First-principles data

| formula | symmetry | functional | remark | bulk modulus [GPa] |
|---|---|---|---|---|
| Mg2Pd3Sn | P-3m1 | PET-OMat-S (machine-learned potential) | - | 102 |
| TiGeP₂O | Cc | GGA-PBEsol | doubtful: this method may have relaxed the cell to another structure than the given one | 17 |
| HfTiTe4 | P2/m | HSE06+D3(BJ) | - | 40 |
| Hg₄Cd₂Te₃SSe₂ | P1 | PET-OMAD-S (machine-learned potential) | - | 46 |